[Eliashberg theory (on r2SCAN's linear response, with PBEsol's spin-orbit correction)] Ta2Te (space group #129): coherence length without defects = 21.1 nm, product of λ and the phonons' mean square energy in r2SCAN, with any correction for spin-orbit coupling = 170 meV², logarithmic mean energy of the phonons that couple in r2SCAN, with any correction for spin-orbit coupling = 11.4 meV
[r²SCAN] Ti4CN (space group #14): coherence length without defects = 2007 nm, London penetration depth without defects in r2SCAN = 65 nm, product of λ and the phonons' mean square energy in r2SCAN = 556 meV², logarithmic mean energy of the phonons that couple in r2SCAN = 32.7 meV
[Eliashberg theory (on r2SCAN's linear response, with PBEsol's spin-orbit correction)] Ta4Nb4Ru (space group #146), spin-orbit: if heavy: coherence length without defects = 154.6 nm, spread of the superconducting gap over the Fermi surface in r2SCAN, with any correction for spin-orbit coupling = 31 %, product of λ and the phonons' mean square energy in r2SCAN, with any correction for spin-orbit coupling = 194 meV²
[Eliashberg theory (on r2SCAN's linear response, with PBEsol's spin-orbit correction)] Zr3PbO (space group Cmcm): coherence length without defects = 13.7 nm, product of λ and the phonons' mean square energy in r2SCAN, with any correction for spin-orbit coupling = 438 meV², logarithmic mean energy of the phonons that couple in r2SCAN, with any correction for spin-orbit coupling = 13.7 meV